DFT results

When amorphous hafnium titanium zirconium scandium oxide (Ti/(Hf+Ti+Zr+Sc) = 0.23, Zr/(Hf+Ti+Zr+Sc) = 0.16, Sc/(Hf+Ti+Zr+Sc) = 0.12) is calculated with r²SCAN+rVV10 (remark: a learned potential made the glass), the density is 6.987 g/cm³, the Young's modulus is 139 GPa, the mean coordination of the cations is 6.18, the mean bond length is 2.073 Å and the formation energy is -3.62 eV/atom. We ran r²SCAN with HSE06's shift on amorphous lanthanum tantalum titanium germanium oxide (Ta/(La+Ta+Ti+Ge) = 0.29, Ti/(La+Ta+Ti+Ge) = 0.2, Ge/(La+Ta+Ti+Ge) = 0.18) (remark: a learned potential made the glass) and found that its calculated Tauc gap is 4.67 eV and its refractive index at 633 nm is 2.057.